Computed values

HSE06 hybrid DFT predicts that a substitutional Si impurity at the Ga site in Cu3Ga3Se2Te4 (C2) (Wyckoff 4c, x = 0.12, y = 1.0, z = 0.86) has a (+/0) CTL above the VBM of 1.26 eV and a (+/0) CTL below the CBM of 0.05 eV.
DD-RSH-CAM predicts that a native O interstitial in BO3Pr (Pnma) (remark: further charges may be stable; 4f levels left out) has a (+/0) CTL above the VBM of 1.74 eV, a (+/0) CTL below the CBM of 6.29 eV, a (0/2-) CTL above the VBM of 3.61 eV and a (0/2-) CTL below the CBM of 4.42 eV.